First-principles data

Formula, Space group, Method, Remark, Energy of mixing from Na2CO3 and Li2CO3 in the P63/mmc structure [meV/atom]
NaLi3C2O6, P-3m1, HSE06 hybrid DFT, doubtful: the cell and its end members may not have kept one structure, 36.09
lithium sodium carbonate, "P63/mmc, #194", r2SCAN meta-GGA, doubtful: the cell and its end members may not have kept one structure, 74.62